optB88-vdW//rev-vdW-DF2 gives the reaction SiHCl3* → SiHCl2* + Cl* on Ni-terminated δ-Ni2Si(100) (axes b < a < c) precovered with 5.7 Cl per nm² (1.05 nm² cell) (remark: not checked against measurements; the layer rearranges into a higher form than its reference, and a lower one may exist) a reaction energy relative to isolated adsorbed species, without coadsorbate interactions of -0.33 eV.

r2SCAN on r2SCAN+rVV10 geometries gives a Pca2_1 ZrO2 (101) slab in vacuum (6 cation layers) (polar axis along c, 1×2 supercell, 1 O²⁻ transferred from the negative to the positive surface per 74 Å²) (remark: not checked against measurements; the bare film is only metastable) a per-pair energy of adding charges to the surfaces of the bare film (negative means energetically favourable) of -1.054 eV.

HSE06 on r2SCAN geometries predicts that a Ga atom (bonded to 4 O; 3.86 Å from the defect) at interstitial H (charge -1; as a hydroxyl; nearest metals Ga at 2.2 Å, Ga at 2.3 Å, In at 2.7 Å, Ga at 3.3 Å and Ga at 3.6 Å) in amorphous ternary oxide containing indium and gallium in a mole ratio of 1 to 5 (remark: such values missed their lab check; a learned potential made the glass; the structure isn't a minimum in HSE06; it may ionize in a larger cell; metals trap two of the electrons, and in HSE06 such forms are almost never as stable as charge +1) has a C_Q(⁷¹Ga) of 14.7 MHz.

transition-state theory on r2SCAN+rVV10 gives the reaction Si-OH + HBr → Si-Br + H2O of one molecule with one Si-OH bond in amorphous SiO2 with one OH group to six Si (modelled as Si36O75H6) (at one 1.62 Å bond picked for a low product, with the attacked Si bonded to 4 O, and the leaving O to 1 H and 1 Si at an angle of 118° to the bond) (remark: not checked against measurements; the glass is a bond-switching model; rough, as the saddle's unstable mode wasn't resolved; no tunnelling or back reaction) a common logarithm of the preexponential factor A in s⁻¹ (T = 900 °C, zero-point contribution included) of 10.7.

DD-r2SCAN predicts that the Hf–Hf complex (Hf_Si–Hf_Si) in alpha-quartz SiO2 (P3221, No. 154) (lowest-energy structure taken separately for each charge) (remark: the supercell may bias an open shell's anisotropy; not checked against measurements) has a linear strain dependence of the formation energy under in-plane biaxial tension on (001), defect charge -1, Fermi level pinned at the valence band edge of -204 meV/%, a rate of change of the formation energy with uniaxial-stress tensile strain along [100], q = -1, Fermi energy at the valence band edge, lowest value over orientations of -143 meV/% and a strain coefficient of the formation energy (tension positive) for uniaxial loading along [100] with free lateral relaxation, most positive over orientations, charge -1, Fermi level at EV of -52 meV/%.

r2SCAN+rVV10//rev-vdW-DF2 gives Ru(C2H5)Cp(CO)2 adsorbed on Ru(10-15) precovered with 11.8 H per nm² (1.69 nm² cell) (remark: the same calculation in rev-vdW-DF2 missed its lab check on clean surfaces; it binds differently on the clean surface) an adsorption energy relative to that on the clean surface (positive = destabilized) of 1.42 eV.

r2SCAN molecular dynamics predicts that one impact of a neutral 75 eV Ar atom on monoclinic HfO2(-111) after fluorination to a coverage of 18.3 F/nm² (incident along the normal, aimed at a point 0.1 Å from the middle of the widest gap between the top atoms, on a line that passes 1.73 Å from F 1.0 Å above the top and 1.85 Å from F 0.3 Å above the top, slab at 0 K) (remark: not checked against measurements; an atom too slow to escape was removed all the same; one trajectory, not a mean) has a number of slab bonds broken and not re-formed between the remaining atoms after relaxation of 13 and a number of bonds newly made in the slab between the atoms left, after relaxation of 10.

DD-r2SCAN gives Au in an interstitial position (Au_i) in GaAs (N↑ − N↓ equivalent to 1 μB at q = 0 and 0 μB at q = -1, higher-lying local minimum at q = -1) (remark: one charge is never the lowest (negative U)) an acceptor ionization energy (0/−1) of 1.10 eV and a transition level ε(0/−1) measured down from the CBM of 0.25 eV.

ωB97X-V predicts that the product complex of the gas-phase ligand exchange NiH(tmeda)Cl + AlH3 → NiH2(tmeda) + AlH2Cl (triplet; tmeda: tetramethylethylenediamine) has a Ni–Al bond length (additional bond between the reactants) of 2.45 Å, a Mayer bond order of the extra nickel–aluminum bond connecting the two reactant fragments of 0.36, a Ni–H bond length (additional bond between the reactants) of 1.79 Å, a Mayer bond order of the extra nickel–hydrogen bond connecting the two reactant fragments of 0.29, a Hirshfeld fragment charge (first reactant) of 0.09 e and a summed atomic spin populations Σρ_spin of the reactant 1 fragment of 1.85.

r2SCAN on r2SCAN+rVV10 geometries predicts that an O atom (bonded to C and Ti) of intact adsorbed Ti(OiPr)4 on clean (010)-oriented NiSi surface (Pnma convention, b shorter than a and c) (areal coverage of 0.44 per square nanometer) (remark: the thin slab distorts; the surface is metastable, as it has a lower form; partly dissociated, with a bond stretched by over 18%) has a Q_Bader of O (ground state) of -1.12 e, a Bader atomic charge q(O) in the core-hole final state, hole charge counted of -0.71 e and an adsorbate Bader electron gain in the core-hole state (overstates charge transfer) of 0.68.

PW6B95-D3(BJ)//ωB97X-D3(BJ) gives the gas-phase formation of SnH2Cl2 and HCl from SnHCl3 and H2 by protonolysis an enthalpy change from reactants to products at 298 K of 68.9 kJ/mol.

r2SCAN molecular dynamics predicts that the recoil ejection of InF from the surface of initially bare amorphous InGaZnO4 surface with O replaced by 2 F (0.9 per nm²) (kick along the outward normal to the group InF as a whole with ligands that it shared with its neighbours, which has 3 In-O and 1 F-Ga bonds to the surface and whose In lies 1.10 Å below the highest atom, 1.16 nm² cell at 0 K, one trajectory after a recoil of 13.1 eV) (remark: a learned potential made the glass) has a ΔE_pot(t = 132.43 fs) of 9.82 eV and a ΔE_pot(t = 174.42 fs) of 10.09 eV.

ωB97M-V//r2SCAN+rVV10 predicts that the reaction Hf(NMe2)3* + F* → Hf vacancy + HfF(NMe2)3(g) at a top Hf atom (originally bonded to 6 F; already out on the surface, 6.3 Å from its lattice site) on fluorinated monoclinic HfO2(-111), with 18.3 F per nm² (in a rebuilt form of the surface, 1.31 nm² cell) (remark: not checked against measurements; the last uptake includes an O atom's return to its site; the surface has many rebuilt forms, and lower ones may exist; the surface is metastable, as it has a lower form) has an energy change on desorption of the etch product of 2.88 eV.

PBEsol on HSE06 geometries gives Au replacing Ti (Au_Ti) in antiferrodistortive SrTiO3 (charge -2, spin 1/2, about C1 symmetry, nucleus: Ti with 6 O at 1.84 to 2.07 Å, 3.87 Å from the atom with the most spin) (remark: not checked against measurements; this charge is never the stable one; some of the distortion may be the host's own) a ⁴⁷Ti quadrupolar coupling constant of -25.5 MHz.

DFT-PBEsol predicts that a kink in the A-type step on the (111) surface of Al (Fm-3m, No. 225) (high-index (15 13 23) surface, non-reconstructed, kink separation 12.8 Å, terraces 9.3 Å across, 6-coordinate Al site (bond cutoff 3.41 Å)) has an outward displacement from the bulk position normal to the vicinal surface of -0.10 Å and an average relative bond-length change Δd/d_bulk of -2.5 %.

DD-RSH-CAM gives Sc replacing Al (Sc_Al) in GaAl7N8 (Cm, No. 8) (ordered compound, not a random alloy, Wyckoff site 2a, 4 × N at d_avg = 1.90 Å) a highest thermodynamically stable charge state of 1 e and a minimum stable charge state of 0.00 e.

PBEsol on r2SCAN geometries predicts that Sb replacing N (Sb_N) in Mo2N (I41/amd, No. 141) (remark: not checked against measurements; the host's order may not be its lowest; the perfect host can distort, which makes this less sure) has a solution energy of Sb relative to bulk Sb and N2 of 8.59 eV.

DFT-r2SCAN predicts that the Hf–N complex (Hf_La–N_O) in A-type La2O3 (charge +3, at a 4-fold site of O, C1 symmetry, atom: the defect's N, with 1 O, 1 Hf and 3 La as neighbours) has a largest principal self-force constant with all other atoms frozen of 34.1 eV/Å², an on-site force constant along the intermediate principal axis (all other atoms fixed) of 7.69 eV/Å² and a minimum principal value of the onsite force-constant tensor Φii (all other atoms clamped) of 4.34 eV/Å².

DD-RSH-CAM predicts that Ir replacing Al (Ir_Al) in Al4Sb3As (P-43m, No. 215) (alloy with ordered site occupancies) (remark: spin-orbit coupling matters here, and is left out; less sure for a partly filled d or f shell; a lower state may be missing) has a transition level ε(+1/0) measured from the VBM of 0.40 eV, a donor ionization energy (+1/0) of 1.08 eV, an acceptor ionization energy (0/−1) of 1.08 eV and a transition level ε(0/−1) measured down from the CBM of 0.39 eV.

rev-vdW-DF2 predicts that SiH2Cl* on Si-terminated IrSi(011) (b < a < c) at a preadsorbed Ir coverage of 19.1 nm⁻² (surface cell area 1.57 nm²) (remark: this method missed its lab check on clean surfaces; an adsorbed state may be short-lived) has an E_form (ref. SiH4(g), HCl(g), H2(g)) of -2.58 eV and an adsorption energy relative to that on the clean surface (positive = destabilized) of -0.15 eV.

DFT-r2SCAN gives an O atom (bonded to 2 Ga and 1 Zn; 3.13 Å from the defect) at an O vacancy (charge +2; the missing O was bonded to 3 Ga and 1 Zn; nearest metals Zn at 2.3 Å, Ga at 2.4 Å, Ga at 2.5 Å, Ga at 2.6 Å and Ga at 3.2 Å) in amorphous ternary oxide containing gallium and zinc in a mole ratio of 5 to 1 (remark: not checked against measurements; a learned potential made the glass; includes a lasting rearrangement of the glass; without the cell's charged background, about 0.2 eV higher per unit of positive charge; with the core hole its sign may differ) an O 1s binding energy shift in the initial-state approximation, relative to the O mean in the pristine film of 0.19 eV and an initial-state ΔBE(O 1s) vs. the same atom without the defect of 0.29 eV.

LAK on r2SCAN geometries predicts that a Ga atom (with a share of the trapped electrons; neighbours O at 1.87, 1.93 and 1.97 Å; nearest metal Ga at 2.58 Å; 2.96 Å from the defect) at interstitial H (charge -1; as a hydroxyl; nearest metals Zn at 2.6 Å, Ga at 2.6 Å, Zn at 2.7 Å, Zn at 2.8 Å and Ga at 2.9 Å) in amorphous ternary oxide containing gallium and zinc in a mole ratio of 1 to 1 (remark: such values missed their lab check; a learned potential made the glass; metals trap two of the electrons) has a C_Q(⁷¹Ga) of 33.3 MHz and an EFG asymmetry parameter η of 0.49.

DFT-HSE06 predicts that arsenic on the indium site near the HfO2/InAs(001) interface (In-terminated InAs) (3.5 Å into the InAs from interface 2, the lower cation-terminated (001) face of InAs against HfO2, at a site bonded to 4 As) (remark: one site in one model) has a net spin polarization N↑ − N↓ in charge state 0 of 0.00 Bohr magnetons, a nearest-neighbor distance of the As atom, to As, charge state 0 of 2.551 Å and an intrinsic atomic orbital (IAO) partial charge of As in charge state 0 of 0.23 e.

r2SCAN+rVV10//rev-vdW-DF2 predicts that the decomposition of adsorbed Ir(acac)3 to adsorbed Ir(acac)2 and adsorbed acetylacetonate on the iridium (211) surface precovered with 5.5 hydrogen atoms per square nanometer (1.82 nm² cell, acac: acetylacetonate) (remark: the same calculation in rev-vdW-DF2 missed its lab check on clean surfaces' barriers; DFT didn't follow the whole path; the clean surface's value is doubtful; it binds differently on the clean surface) has an ETS(covered) − ETS(clean), both relative to the gas phase of 1.32 eV.

ωB97M-V//ωB97X-D3(BJ) predicts that the gas-phase dissociation CoCp(C4H6)⁺ → CoCp⁺ + 1,3-C4H6 (ligand: butadiene) (remark: not checked against measurements; the double hybrid and the other functionals disagree) has an E_diss at 0 K of 2.48 eV.

r2SCAN+rVV10 predicts that the reaction Si-H + CH3OH → Si-OCH3 + H2 of one molecule with one Si-H bond in hydrogenated amorphous silicon (a-Si:H) containing 10% hydrogen (H12Si108 supercell) (at a 1.5 Å bond chosen as representative, where the Si under attack has one H neighbor at 1.50 Å and three Si at 2.33, 2.35 and 2.48 Å, and the leaving H is bound to 1 Si) (remark: barely checked against measurements; a learned potential made the glass; other bonds change too; some cells of the glass have a lower form; probably about 0.2 eV too low, to judge by coupled cluster on molecules; the highest of 2 saddles) has a transition-state energy relative to the gas-phase molecule and pristine glass of 2.16 eV.

CCSD(T)//ωB97X-D3(BJ) predicts that the gas-phase protolysis Hf(OH)3F + H2O → Hf(OH)4 + HF (remark: the same calculation in ωB97M-V missed its lab check on activation energies; the saddle lies below the separated products; its basis overbinds saddles with such heavy atoms, so the barrier is probably too low) has an enthalpic barrier at 298 K from infinitely separated reactants along the singlet reaction path of 11.3 kJ/mol.

HISS predicts that Mn replacing Ti (Mn_Ti) in anatase TiO2 (net spin moment: 2 μB for charge +1, 3 μB for charge 0) (remark: the same atoms are lower as another defect; the spin is unsure; may be a broken-symmetry spin state; such values missed their lab check) has a vertical emission energy for radiative capture of an electron by the defect in charge state +1 of 1.67 eV.

r2SCAN+rVV10 + harmonic transition-state theory on rescaled rev-vdW-DF2 geometries and vibrations predicts that outward diffusion of H at the Mo/Si-terminated tetragonal MoSi2(110) surface (1.9 H atoms/nm², from its most stable site 2.15 to 4.3 Å deep to that up to 2.15 Å deep, no tunneling) (remark: not checked against measurements) has a log₁₀(k/s⁻¹) at 200 °C of 8.0, a log₁₀(k/s⁻¹) at 300 °C of 8.9 and a log₁₀(k/s⁻¹) at 400 °C of 9.5.

PBEsol ΔSCF on r2SCAN+rVV10 geometries gives a surface In atom (bonded to 5 O, and to O of the adsorbate; 0.9 Å below the adsorbate-free surface's top heavy atom; one of 2 alike) beside reacted HCOOH (split into CHO2 (on In) and H (on O)) on pristine bixbyite-type In2O3(111) (areal coverage of 0.56 per square nanometer) (remark: other products may be lower) an In 3d5/2 binding energy shift relative to the substrate peak of 0.21 eV.

harmonic transition-state theory on rev-vdW-DF2 predicts that the reaction Al(C2H5)F* → Al(C2H5)* + F* on Al-terminated D023-ZrAl3(110) (remark: this method missed its lab check on barriers) has a base-10 logarithm of the forward reaction rate constant in s⁻¹ at 200 °C of 8.5, a base-10 logarithm of the forward reaction rate constant in s⁻¹ at 300 °C of 9.4, a base-10 logarithm of the forward reaction rate constant in s⁻¹ at 400 °C of 9.9 and a log10 of the reverse rate constant in s⁻¹ at 300 °C, per site at unit coverages of 10.5.

DFT-r2SCAN gives N on O's site next to a vacancy of Y in cubic Y2O3 (Ia-3) (charge 0, C1 symmetry, local vibrational mode: the only one, mainly a stretch of O-N) (remark: its lab check passed, but had no case like this) a mode frequency (harmonic) of 1433 cm⁻¹, a harmonic LVM frequency (defect nitrogen as ¹⁵N instead of ¹⁴N) of 1407 cm⁻¹ and a ¹⁸O-labelled mode wavenumber in the harmonic approximation (label replacing one ¹⁶O at 1.26 Å from the N of the defect) of 1397 cm⁻¹.